Simulation summary

| Crystal | Symmetry | Functional | Remark | Highest zone-center phonon frequency [cm-1] |
|---|---|---|---|---|
| Ti5Co4Pt | P4/mmm | EAM (force field) | doubtful: it relaxed to a cell whose proportions differ from the given one's by over 8%; without LO-TO splitting | 298 |